Calculated properties

Calculations on MgNb2O5 (Cmcm) with MACE-MPA-0 (machine-learned potential) yield a ΔE_f of -2.61 eV per atom.
With SevenNet-0 (machine-learned potential), we obtain for SiSbAsO7 (P6_3) a ΔE_f of -1.54 eV per atom.
Calculations on W2GeSi3 (Amm2) with PET-MAD-S 1.6 (machine-learned potential) yield a ΔE_f of -0.18 eV per atom.
Calculations on magnesium cadmium zinc oxide (MgCd3Zn4O8) (R-3m) with SevenNet-l3i5 (machine-learned potential) yield a ΔE_f of -1.31 eV per atom.
With PBEsol, we obtain for Nb4C3N (Pm-3m) a ΔE_f of -0.78 eV per atom.
With r2SCAN, we obtain for GaIn2AlTe2Se2 (C2) (remark: doubtful: it includes the strain energy of another functional's geometry) a ΔE_f of -0.31 eV per atom.
With PBE, we obtain for ZrGe (zirconium monogermanide) (Pnma) a ΔE_f of -0.82 eV per atom.
With PBEsol, we obtain for Li2PNbS6 (R3) (remark: doubtful: it includes the strain energy of another functional's geometry) a ΔE_f of -0.64 eV per atom.
Calculations on Mg3CdO4 (P3m1) with SevenNet-0 (machine-learned potential) yield a ΔE_f of -2.22 eV per atom.
Calculations on Si5GeC6 (P31m) with PBEsol yield a ΔE_f of 0.15 eV per atom.
Calculations on Ge3Si (P3m1) with optB86b-vdW (remark: doubtful: it includes the strain energy of another functional's geometry) yield a ΔE_f of 0.04 eV per atom.
Calculations on a sheet of TaTi2Se6 (C2/m) (1 layer) with PET-MAD-S 1.6 (machine-learned potential) (remark: doubtful: it includes the strain energy of another functional's geometry) yield a ΔE_f of -1.16 eV per atom.